Calculated properties

[Fe(C5H11NO2S)(OH)(H2O)4]2+ in water, octahedral, sextet, ligand bound by 1 carboxyl O, protonated at amine N; ligand, in any protonation state: L-methioninate / ωB97M-V/SMD//B3LYP-D4 with no outer waters / HOMO energy -8.999 eV / LUMO energy (may be a diffuse state) -1.332 eV / continuum solvation energy -855.8 kJ/mol / dipole moment (about the center of mass) 12.99 D
MoOCl2(OH)3²⁻ ion in water solution, distorted Oh, 2S+1 = 2 / ωB97M-V/SMD//B3LYP-D4 with no outer waters / HOMO energy -8.442 eV / LUMO energy (may be a diffuse state) 0.339 eV / continuum solvation energy -797.0 kJ/mol / dipole moment (about the center of mass) 0.95 D
[Sc(C6H4O2)2(H2O)2]− in water, distorted octahedral, singlet, ligand bound by 4 phenolic O; ligand, in any protonation state: catecholate / ωB97M-V/SMD//B3LYP-D4 with no outer waters / HOMO energy -7.250 eV / LUMO energy (may be a diffuse state) 0.651 eV / continuum solvation energy -352.5 kJ/mol / dipole moment (about the center of mass) 13.45 D
aqueous [Mn(C3H4N2)2(H2O)4]²⁺, octahedral, sextet, ligand bound by 2 ring N, protonated at ring N ×2; ligand, in any protonation state: imidazole / ωB97M-V/SMD//B3LYP-D4 with no outer waters / HOMO energy -9.149 eV / LUMO energy (may be a diffuse state) 0.432 eV / continuum solvation energy -729.1 kJ/mol / dipole moment (about the center of mass) 6.03 D
aqueous [WO(C2O4)(OH)(H2O)2], distorted octahedral, doublet, ligand bound by 2 carboxyl O; ligand, in any protonation state: oxalate / ωB97M-V/SMD//B3LYP-D4 with no outer waters / HOMO energy -8.519 eV / LUMO energy (may be a diffuse state) 0.046 eV / continuum solvation energy -215.8 kJ/mol / dipole moment 18.65 D
aqueous [Fe(C2H3O2)3(H2O)3], octahedral, sextet, ligand bound by 3 carboxyl O; ligand, in any protonation state: acetate / ωB97M-V/SMD//B3LYP-D4 with no outer waters / HOMO energy -10.458 eV / LUMO energy (may be a diffuse state) -1.307 eV / continuum solvation energy -91.0 kJ/mol / dipole moment 2.94 D